First-principles data

## gaseous In(NMe3), name: (trimethylamine)indium
ωB97M-V//ωB97X-D3(BJ) results
remark: not checked against measurements
adiabatic electron affinity (the anion is in loosely held pieces): 0.02 eV
anion vertical detachment energy (the anion is in loosely held pieces): 0.33 eV

## gaseous Hf(NMe2)2(O2CH), name: bis(dimethylamido)(formato)hafnium
ωB97M-V//ωB97X-D3(BJ) results
remark: not checked against measurements
adiabatic electron affinity: 0.38 eV

## gaseous TiCl3(NSi2H6), name: trichloro(disilylamido)titanium
ωB97M-V//ωB97X-D3(BJ) results
remark: not checked against measurements; unsure, as CCSD(T) disagrees
adiabatic electron affinity: 2.75 eV
anion vertical detachment energy: 3.29 eV

## gaseous MoCp(CO), name: carbonyl(cyclopentadienyl)molybdenum
B2GP-PLYP-D3(BJ)//ωB97X-D3(BJ) results
remark: this method's mean absolute error is over its lab check's limit; a ground state's spin is unsure; spin-contaminated; this method's vertical and adiabatic electronic energies are in an impossible order, so at least one is poor
adiabatic electron affinity: 0.64 eV

## gaseous InMe3(SMe2), name: (dimethyl sulfide)trimethylindium
CCSD(T)//ωB97X-D3(BJ) results
remark: not checked against measurements; the ion is at best metastable; a dipole-bound anion wouldn't show in this basis
adiabatic electron affinity (the anion is in loosely held pieces): -0.03 eV